DFT results

Within r2SCANh, PbLu15W7TcO48 [P1] is found to have a crystallographic density D_x of 9.57 g cm⁻³.